Calculated properties

* Ti-site-substituted CaTiO3 in the perovskite structure (5 Hf per 8 f.u.), SG P1, 1 SQS cell, unstressed, pc axes a ≤ b ≤ c: PBEsol (remark: not checked against measurements) lattice parameter a 3.910 Å, lattice parameter b 3.915 Å, c 3.928 Å, cell volume divided by the number of formula units 60.10 Å3, average cation–anion–cation bond angle between linked octahedra 148.1 °, maximum deviation from 90° of the angles between lattice vectors 1.7 °
* Cu on a Sc site at the Σ3 (112)[1-10] symmetric tilt grain boundary of L1_2-ordered Al3Sc, Sc-site substitution at the site of greatest compression, GB area per solute 1.64 nm²: r²SCAN (remark: not checked against measurements) segregation energy relative to a substitutional site in bulk Al3Sc (negative = favorable segregation) -1.00 eV
* β-moly disilicide [P6222], nitrogen dopant on a silicon site (N_{Si}): r²SCAN with HSE06 band edges (remark: a further charge may be stable; this method missed its lab check) highest stable defect charge state 0.00 e
* aqueous half-reaction [SnCl(OH)3(H2O)2] + 2 H⁺ + 2 e⁻ ⇌ [SnCl(OH)(H2O)2] + 2 H2O: r²SCAN-D4/SMD//B3LYP-D4 with no outer waters (remark: the same calculation in ωB97M-V/SMD missed its lab check; the method's mean absolute error on like measurements is 0.26 V) standard electrode potential vs SHE 0.23 V
* am-SiO2 with a surface concentration of 4.1 Si-CH3 moieties per nm², O atom (in C7H6O; bonded to C, and to Si of the surface) of reacted benzaldehyde (turned into C8H9O (with CH3 from the slab, on Si)), surface coverage 0.69 nm⁻²: r²SCAN ΔSCF on r²SCAN+rVV10 geometries (remark: not checked against measurements; one small patch, and a learned potential made the glass; other products may be lower) core-level O 1s binding-energy shift (relative to O bonded to C in gaseous benzaldehyde) -0.58 eV, initial-state part of the O 1s shift (relative to O bonded to C in gaseous benzaldehyde) -0.08 eV, final-state (screening) part of the O 1s shift (relative to O bonded to C in gaseous benzaldehyde) -0.50 eV
* zinc-blende aluminium arsenide, bismuth dopant on an arsenic site (Bi_{As}), atoms exchanged with reservoirs of the pure elements: rev-vdW-DF2 with HSE06 band edges (remark: not checked against measurements) E_form (E_F at midgap) 1.77 eV, q minimizing the formation energy E_f(q) at E_F = E_g/2 above the VBM 0.00 e
* Ti2CN [I41/amd], vacancy-mediated migration of silicon, ordered alloy, substitutional on the Ti site, paired with a Ti vacancy: PBEsol on r²SCAN geometries (remark: the same calculation in r2SCAN missed its lab check; diffusion in real samples may be far faster) activation energy of diffusion with equilibrium vacancies, referenced to bulk Ti 9.92 eV
* low-density amorphous InGaZnO4 (5.24 g/cm³), O vacancy holding one H (charge 0; with one electron trapped on metals): HSE06 on r²SCAN geometries (remark: not checked against measurements; a learned potential made the glass; such forms are almost never the stable ones; some sites may ionize in a larger cell; some sites aren't minima in HSE06) SD of the complete ESR hyperfine pattern from In, Ga and H (14-site average) 348.1 mT, second-moment width √M_2 of the whole EPR spectrum from In, Ga and H hyperfine couplings (lowest of 14 sites) 50.1 mT, second-moment width √M_2 of the whole EPR spectrum from In, Ga and H hyperfine couplings (highest of 14 sites) 741.8 mT, 1σ spread over 14 sites in the rms width of the full EPR spectrum due to In, Ga and H hyperfine splittings 255.1 mT
* R3m InGaZnO4 with Sn substituted for 4% of the Ga atoms (4.9×10²⁰ cm⁻³), crystalline, Ga and Zn in distinct layers, ordered neutral dopants, lattice constants fixed at pristine r2SCAN values, SOC neglected: TASK on r²SCAN geometries (remark: not checked against measurements) Fermi level position with respect to the conduction band edge (E_F − E_c) 0.688 eV
* Zr substituting for Al at the Σ9 (221)[1-10] symmetric tilt grain boundary in CsCl-type NiAl, A = 0.74 nm² per solute: RPBE (remark: not checked against measurements; the cut leaves faces that lie above the crystal's plain ones) Rice-Wang strengthening energy per solute atom (positive = strengthening, negative = embrittling), solute left at its as-cleaved site 0.11 eV
* decomposition of chemisorbed or physisorbed Ti(NH2)I4 to surface-bound Ti(NH)I4 and H on N/Ti-terminated TiN(100): RPBE//rev-vdW-DF2 barrier height from the adsorbed reactant to the transition state 1.29 eV
* reaction SiH4* + Cl* → SiH3* + HCl* on Si-terminated ZrSi2(021) (axes c < a < b): RPBE//rev-vdW-DF2 (remark: probably too high; only an estimate, as no saddle converged) activation energy E_a (reference: reactants adsorbed separately) 1.53 eV
* amorphous In-Zn oxide (In:Zn = 1:2), In atom (bonded to 6 O at 2.08 to 2.37 Å), defect-free, quenched sample 2: HSE06 on r²SCAN geometries (remark: such values missed their lab check, which had only other elements; a learned potential made the glass) ¹¹⁵In NQCC (C_Q) 268 MHz
* SiCl2I2_ads → SiClI2_ads + Cl_ads on silicon-terminated tetragonal WSi2(112): RPBE//rev-vdW-DF2 (remark: further bonds break past the saddle) transition-state energy referenced to the vapor-phase reactant 0.37 eV
* ion-pair production in the gas phase (e + AlCl(SH) → Al(SH)⁺ + Cl⁻ + e): ωB97M-V//ωB97X-D3(BJ) (remark: not checked against measurements) thermochemical threshold at 0 K 8.15 eV
* shorted TiC/BaTiO3/TiC ferroelectric capacitor (tetragonal P4mm film, all layers (001)-oriented), 16 cation planes thick, ending in TiO2 below and BaO above, rock-salt TiC strained to fit the film, abrupt single-domain model, polarized away from the top interface: r²SCAN+rVV10 (remark: not checked against measurements; the electrode is strained by up to 8.2%) out-of-plane strain at the film centre with respect to bulk constrained to the same in-plane lattice -0.1 %
* TiO2:Te (rutile, 3 Te_Ti in 8 f.u.), one quasi-random cell, stress-free, space group C2, the ideal rutile cell's axes a ≤ b, single domain at 0 K and fixed strain: r²SCAN+rVV10 with PBEsol's Born charges and ε∞ (remark: this method missed its lab check; the cell is polar, so this may be a frozen ferroelectric's response; undoped rutile TiO2 comes out much too soft) dielectric constant along c between fields of ±1 MV/cm 83.2, P_c(E_c = 1 MV/cm) − P_c(0) for a field along c 7.28 μC/cm2, dielectric energy density at an applied field of 1 MV/cm in the c direction 3.59 J/cm³
* alpha-Al2O3 [R-3c], interstitial N, charge +2, spin 1/2, about C1 symmetry, nucleus: O with 4 Al at 1.87 to 2.00 Å, 2.32 Å from the atom with the most spin: r²SCAN on HSE06 geometries (remark: a lower, rearranged state exists) nuclear quadrupole coupling constant of ¹⁷O 2.32 MHz, site spin magnetisation (Voronoi-cell integration) 0.055 electrons
* Cu4Pd [P42/m], r2SCAN-optimized geometry: HSE06 + Boltzmann transport with a constant mean free path (remark: the same calculation in r2SCAN missed its lab check) 295 K Hall concentration (unsigned, from the mean Hall coefficient) 12.9 ×10²² cm⁻³, Hall mobility at 295 K divided by the mean free path in nm 0.474 cm² V⁻¹ s⁻¹
* an isolated pair of neutral O and Kr atoms, lowest electronic state found, the interaction energy over the bare nuclei's repulsion: scalar-relativistic r²SCAN (remark: not checked against measurements) interatomic screening function at 1 Å separation 0.0103, interatomic screening function at 1.1 Å separation 0.00651, interatomic screening function at 1.2 Å separation 0.00407, interatomic screening function at 1.3 Å separation 0.00252, interatomic screening function at 1.4 Å separation 0.00157, interatomic screening function at 1.5 Å separation 0.00100
* the transition state of the gas-phase reaction MoO2Br2 + Si(NH2)(OSiH3)3 → MoO2(NH2)Br + SiBr(OSiH3)3, singlet path; second reactant: a molecular model of an amino group on oxide; surface modeled: silicon oxynitride: ωB97X-D3(BJ) (remark: another of the model's groups binds in the highest saddle, which may lie too low) imaginary frequency ν‡ (absolute value) 57 1/cm, Mo–O distance for the extra bond between the two reactants 2.36 Å, Mo-O Mayer bond order (extra bond between the reactants) 0.21, Hirshfeld fragment charge (first reactant) -0.01 e
* bare Cu(111) surface, C atom (in C2H5; bonded to 3 H and C) of reacted ZnEt2 (split into C2H5Zn (on Cu) and C2H5 (on Cu)), surface coverage 0.67 nm⁻²: r²SCAN+rVV10 (remark: other products may be lower) length of the shortest carbon–hydrogen bond 1.09 Å, max. C-H bond distance 1.10 Å, C–C bond length 1.54 Å, perpendicular height above the outermost heavy atom of the adsorbate-free substrate 2.8 Å
* a-InGaZnO (In:Ga:Zn = 3:1:2), Zn atom (neighbours O at 1.96, 1.98, 2.02, 2.07 and 2.45 Å; nearest metal Ga at 2.93 Å; 2.88 Å from the defect) at interstitial H (charge 0; as H on metal; nearest metals Zn at 1.7 Å, In at 1.9 Å, In at 2.8 Å, Zn at 2.9 Å and Zn at 3.0 Å): LAK on r²SCAN geometries (remark: a learned potential made the glass; the structure isn't a minimum in HSE06; the isotropic part lacks core polarization; this form is never the stable one in HSE06) isotropic HFCC of ⁶⁷Zn -13.0 MHz, ⁶⁷Zn hyperfine principal value (smallest in magnitude) -11.9 MHz, ⁶⁷Zn hyperfine tensor eigenvalue of second-largest magnitude -12.7 MHz, principal ⁶⁷Zn hyperfine coupling constant of largest magnitude -14.4 MHz
* gas-phase dissociation SnH2Me⁻ → SnH2⁻ + CH3: ωB97M-V//ωB97X-D3(BJ) (remark: not checked against measurements) E_diss at 0 K 2.30 eV